DFT results

[ωB97M-V/SMD//B3LYP-D4] second transition state in the aqueous cleavage of the Si-N bond of Si(OPO(OH)2)(OH)2-NHSiH3 (a cluster model of nitride in phosphoric acid) by water, 3 further explicit waters, in pure water, associative path; at this point: H transfer: Si-N Wiberg bond order (bond to the leaving group) = 0.44, intrinsic atomic orbital charge on the central Si = 1.86 e, intrinsic atomic orbital charge on the leaving N = -0.93 e
[PBEsol on r2SCAN+rVV10 geometries] Ruddlesden-Popper Sr3Ti2O7 with 4 Ba for Sr in 2 formula units, lowest arrangement found, stress-free, space group Fmm2, the ideal Ruddlesden-Popper cell's axes a ≤ b (remark: this method missed its lab check): optical permittivity along a = 5.59, optical permittivity along b = 5.59, optical permittivity along c = 5.39
[r2SCAN-D4//ωB97X-D3(BJ)] gas-phase dissociative electron attachment e⁻ + GeCl3(dmae) → GeCl2(dmae) + Cl⁻, dmae: 2-dimethylaminoethoxo (remark: not checked against measurements): thermochemical threshold energy at 0 K = -0.12 eV
[r2SCAN-D4//ωB97X-D3(BJ)] gas-phase ion-pair formation e⁻ + C6H5Cl → C6H4Cl⁺ (SMILES Clc1[c]cccc1) + H⁻ + e⁻, parent molecule: chlorobenzene (remark: not checked against measurements): thermochemical threshold energy at 0 K = 12.66 eV
[TASK on r2SCAN geometries] heavily boron-doped 3C-SiC (F-43m, doping concentration 3.0×10²¹ cm⁻³, 6.25% Si-site substitution), non-SOC calculation, ordered array of neutral impurities, host at its undoped r2SCAN lattice constants (remark: not checked against measurements): calculated band gap of the undoped host = 1.990 eV
[r2SCAN+rVV10] pseudomorphic tantalum on a bare TiC (100) surface, 2 atomic layers: work function = 4.54 eV, shortest distance from the first layer to substrate C = 2.14 Å, Bader charge per atom of the first layer = 0.47 e, magnitude of the top layer's Hirshfeld spin moment per atom = 0.00 μB, top layer's d-band centre relative to the Fermi level = 0.93 eV
[LAK on r2SCAN geometries] amorphous In₂O₃ (a-In₂O₃), In atom (bonded to 5 O; 3.93 Å from the defect) at interstitial H (charge +1; as a hydroxyl; nearest metals In at 2.4 Å, In at 2.4 Å, In at 2.8 Å, In at 2.9 Å and In at 3.3 Å) (remark: such values missed their lab check, which had only other elements; a learned potential made the glass): quadrupole coupling C_Q of ¹¹⁵In = 209 MHz
[LAK on r2SCAN geometries] low-density amorphous InGaZnO₄ (4.75 g/cm³), Ga atom (neighbours O at 1.82, 1.84 and 1.88 Å; H at 1.73 Å; nearest metal Zn at 2.96 Å; 1.7 Å from the defect) at an O vacancy holding one H (charge +1; as H on metal; the missing O was bonded to 2 Ga and 1 Zn; nearest metals Ga at 1.7 Å, Ga at 1.9 Å, Zn at 2.3 Å, Ga at 3.6 Å and In at 3.8 Å) (remark: such values missed their lab check; a learned potential made the glass): quadrupole coupling C_Q of ⁷¹Ga = 21.4 MHz, field-gradient asymmetry η = 0.36
[RPBE//rev-vdW-DF2] the reaction CCCC* → 2 C2* on Mo(110): activation barrier from the adsorbed reactant = 0.58 eV
[RPBE-D3//r2SCAN+rVV10] EtOH adsorbed on α-cristobalite SiO2(101) with 2.4 OSiMe3 and 2.4 OH per nm², adsorbed as the whole molecule, 0.61 per square nanometre (remark: not checked against measurements; one of several forms of this termination): adsorption energy (negative if bound) = -0.67 eV
[r2SCAN + Boltzmann transport with a constant mean free path] Ge3 Zr5 (space group P6₃/mcm), r2SCAN-relaxed structure (remark: this method missed its lab check): apparent carrier density from the size of the mean Hall coefficient at 295 K = 3.17 ×10²² cm⁻³, Hall mobility at 295 K per nm of mean free path = 0.775 cm²/(V s)
[B2GP-PLYP-D3(BJ)//ωB97X-D3(BJ)] H⁺ fragment ion production via e⁻ + SnH₃Cl → SnH₂Cl + H⁺ + 2e⁻ in the gas phase (remark: not checked against measurements): thermochemical threshold energy at 0 K = 16.65 eV
[ωB97M-V//r2SCAN+rVV10] amorphous Al₂O₃ with 7.2 OH per 100 Å² of surface, reaction Mo(CO)6 → Mo(CO)5* + CO at a full inhibitor layer of ethanethiol (bound by EtSH + OH* → C2H5S* + H2O; 4.5 per nm²), slab cell with a surface area of 1.11 nm² (remark: not checked against measurements; one patch of a glass that a learned potential made; the slab has a lower form): reaction energy (from the separated reactants to the adsorbed products) = 1.85 eV, reaction energy (from the separated reactants to the separated products) = 1.89 eV
[rev-vdW-DF2] decomposition of surface-bound BH₃ to surface-bound BH₂ and hydrogen adatom on Ni(111) (remark: not checked against measurements): reaction energy (each species adsorbed separately) = -0.07 eV
[LC-ωPBE-D3(BJ)/SMD//B3LYP-D4 with no outer waters and a literature proton hydration energy] the aqueous equilibrium [MoO(OH)3(H2O)] ⇌ [MoO(OH)4]⁻ + H⁺ (remark: the same calculation in ωB97M-V/SMD missed its lab check; the method's mean absolute error on like measurements is 4.1 log units): pKa at 25 °C = 4.2
[ωB97M-V//r2SCAN+rVV10] non-crystalline HfO₂ with 6.7 F atoms per square nanometre, reaction HfCl* + F* + SiCl4(g) → HfCl2* + SiFCl3(g) at a top Hf atom (originally bonded to 5 F and 1 O), A = 1.19 nm² per surface cell (remark: not checked against measurements; a state may be metastable; one patch of a glass that a learned potential made; the surface is metastable, as it has a lower form): reaction energy of the ligand's uptake = -0.29 eV